r²SCAN predicts that Cs4Mn3F13 (P4/mmm) has a density of 4.44 g/cc, a decomposition energy (negative if stable) of 52 meV per atom, a cohesive energy Ec of 4.16 eV atom⁻¹ and a density of states at the Fermi energy of 0.09 per eV per atom.
r2SCAN+rVV10 gives NaBaSb (P6_3/mmc) a density of 4.53 g/cc, a decomposition energy (negative if stable) of 38 meV per atom and a cohesive energy Ec of 3.08 eV atom⁻¹.
r²SCAN predicts that BaMnP2 (Imm2) has a density of 4.53 g/cc, a decomposition energy (negative if stable) of 85 meV per atom, a cohesive energy Ec of 3.96 eV atom⁻¹ and a density of states at the Fermi energy of 0.07 per eV per atom.
r²SCAN gives TaOs2Be (Fm-3m) a density of 17.02 g/cc, a cohesive energy Ec of 7.25 eV atom⁻¹ and a density of states at the Fermi energy of 0.65 per eV per atom.
r²SCAN predicts that Ca2CoTcO5 (Pnma) has a density of 4.64 g/cc, a decomposition energy (negative if stable) of 52 meV per atom and a cohesive energy Ec of 5.54 eV atom⁻¹.
r2SCAN+U predicts that Ba2CoFeO6 (P4mm) has a density of 6.49 g/cc and a density of states at the Fermi energy of 0.255 per eV per atom.
r²SCAN gives NaMg2NiH5 (I4/mcm) a density of 2.66 g/cc, a decomposition energy (negative if stable) of 102 meV per atom and a cohesive energy Ec of 2.51 eV atom⁻¹.
rev-vdW-DF2 predicts that rhombohedral Sb2Te3 (R-3m) has a density of 6.35 g/cc, a decomposition energy (negative if stable) of -30 meV per atom and a density of states at the Fermi energy of 0.00 per eV per atom. When Sb2Te3 (R-3m) is measured, the density is 6.5 g/cm³ (rhombohedral).